Simulation summary

Compound & Space group & System & Method & V/N [Å3/atom] \\
\hline
Al$_4$C$_2$Ge & R3m & at 8 GPa & PET-OMat-S (machine-learned potential) & 13.4 \\
Zn4InGaO7 & P63/mmc & +2.4% biaxial strain in the (0001) plane & PET-OMat-S (machine-learned potential) & 12.7 \\